Computed values

At the ωB97X-D3(BJ) level, the gas-phase protolysis SiClF2CH3 + HF → SiClF3 + CH4 shows a Si-F distance (new bond, first product) of 1.57 Å, a Mayer bond index for the Si-F bond formed in the first product of 1.19, a charge on Si in the first product from Hirshfeld population analysis of 0.59 e, a d(H–C) of the new bond in the second product of 1.10 Å and a Mayer bond order between the newly bonded H and C atoms in the second product of 1.00.

At the ωB97X-D3(BJ) level, the transition structure for formation of NbH<sub>2</sub>F<sub>3</sub> and SiH<sub>3</sub>F via gas-phase ligand exchange of NbHF<sub>4</sub> with SiH<sub>4</sub> (on the singlet surface) shows a Si-F distance (forming bond) of 1.83 Å and a BO_Mayer(Si–F) of the forming bond of 0.58.